Task: estimate the r2SCAN+rVV10 result for a monolayer of SnSe isostructural with SnS (at -1% biaxial strain, uniform polarization reversal at fixed lattice, at the transition state) (remark: not checked against measurements).
Answer: closest Sn–Se contact around 5-coordinate Sn 2.68 Å and longest Sn-Se distance for 5-coordinate Sn 3.20 Å